Ag2SiS3 (Cc) by a model fitted to full electron-phonon transport (PBEsol, on bands fitted to HSE06's) -> peak directionally averaged thermoelectric power factor for electrons, predicted by a model fit to full matrix elements 5.2 μW/(cm K²)
cubic Zn4OS3 (P-43m) by a model fitted to full electron-phonon transport (PBEsol, on bands fitted to HSE06's) -> peak directionally averaged thermoelectric power factor for electrons, predicted by a model fit to full matrix elements 4.4 μW/(cm K²)